{"compound": "Zn2SnGeO6", "space_group": "No. 12", "method": "r2SCAN", "remark": "doubtful", "direction-averaged hole mass m_h (harmonic mean) [m_e]": 1.448}